TlOCl, I(Cl) in a sheet, 1 out of 8; HSEsol (remark: doubtful); ionization energy: 8.01 eV
WO2Cl2 in Cc, sheet, 3-layer slab; rVV10; ionization energy: 8.03 eV